DFT results

- copper magnesium oxide CuMgO2 (space group Cmme, no. 67): HSE06 enthalpy of formation -1.71 eV atom⁻¹